Within DFT (PBEsol), ordered Al$_{0.75}$Ga$_{0.25}$As (P-43m, No. 215) (remark: doubtful) is found to have a static relative permittivity of 12.6.